PuB6O12 (space group R-3) | r2SCAN+rVV10 (remark: the magnetic order is undecided) | largest atomic moment 2.10 μB | magnetisation 0.10 T | lead of parallel spins over the best other order 0.0 meV per magnetic atom
Cs2Ga2O7B2 (space group P-31c) | r²SCAN | density 4.18 g/cm³ | energy above competing phases 35 meV/atom | cohesive energy 5.32 eV/atom
VPb2O4 (space group P4_2/mbc) | r²SCAN | volume 16 Å³/atom
Ta2Ba5O9I2 (space group P6_3/mmc) | r²SCAN | energy of formation -3.1 eV/atom
Ga5Zn4CsSe12 (space group P1) | r2SCAN+rVV10 | volume 25 Å³/atom
Sr4ON (space group P2/m), (111) surface | PET-MAD | adsorption energy of whole NH3 by a learned potential, which relaxed the structures -0.65 eV
In4CuSbF20 (space group P-1) | HSE06+D3 (remark: the magnetic order is undecided) | largest atomic moment 1.33 μB | lead of parallel spins over the best other order 0.0 meV per magnetic atom
Cd2Cu4MnTi6 (space group I4/mmm) | r²SCAN | energy of formation -0.1 eV/atom
(-212)-oriented Zr7N8 surface (space group P-1) | r²SCAN (remark: on (−212), next to N and Zr) | barrier to splitting adsorbed H2 in r2SCAN 0.52 eV | barrier to splitting gaseous H2 in r2SCAN 0.39 eV | energy of H2's fragments side by side in r2SCAN -0.16 eV | transition-state energy for splitting H2 in r2SCAN 0.39 eV
Bi5ZnTi2Cs (space group Cmmm) | r2SCAN+rVV10 (remark: the magnetic order is undecided) | net moment 0.0 μB/atom
Ni7Si (space group Fm-3m) | GGA-PBEsol | largest atomic moment 0.54 μB | magnetisation 0.34 T | size of the spin polarisation at Fermi level 73 % | lead of parallel spins over the best other order 10 meV per magnetic atom
Mo3W3Ge2Si10 (space group P4mm) | r²SCAN | volume 15 Å³/atom